At the LDA level, the (010) TiMo surface [Cmmm] (film 9.2 angstroms in thickness) shows a surface formation energy of 2.5 J/m^2.
According to LDA, the (010) surface of AlGa2As3 [Cmc21] (10.4 Å film) (remark: doubtful: it includes the strain energy of another functional's geometry) has a surface formation energy of 0.7 J/m^2.
At the EAM (force field) level, the (100) surface of TiPd2Ag [Pmmn] (4.6 Å film) shows a surface formation energy of 1.4 J/m^2.
At the PET-OMat-S (machine-learned potential) level, the (110) surface of V2N [I41/amd] (5.6 Å film) shows a surface formation energy of 2.7 J/m^2.
According to PW91, the (110) IrInBi surface [F-43m] (film 9.1 angstroms in thickness) (remark: doubtful: it includes the strain energy of another functional's geometry) has a surface formation energy of 0.7 J/m^2.
At the PET-OMat-S (machine-learned potential) level, the (110) AlRhCo2 surface [Pmmm] (film 4.2 angstroms in thickness) shows a surface formation energy of 1.5 J/m^2.
At the PBE level, the (001) surface of Rh3Te4 [C2/m] (11.9 Å film) shows a surface formation energy of 0.9 J/m^2.
According to PBE, the (11-20) 4H-zinc sulfide surface (film 7.7 angstroms in thickness) has a surface formation energy of 0.4 J/m^2.
According to MACE-MPA-0 (machine-learned potential), the (001) surface plane of copper (Cu) (film 8.9 angstroms in thickness) has a surface formation energy of 1.4 J/m^2. Measurements on Cu (Fm-3m) find a mean surface energy of 1.78 J/m².
According to PET-OMAD-S (machine-learned potential), the (11-20) InAlP2 surface [R3m] (film 8.0 angstroms in thickness) has a surface formation energy of 0.8 J/m^2.
At the MACE-MPA-0 (machine-learned potential) level, the (110) RhAl3 surface [P4/mmm] (film 8.0 angstroms in thickness) shows a surface formation energy of 1.3 J/m^2.
According to PBE, the (001) β-iron monoboride surface [Pnma] (film 7.9 angstroms in thickness) (remark: doubtful: it includes the strain energy of another functional's geometry) has a surface formation energy of 2.8 J/m^2.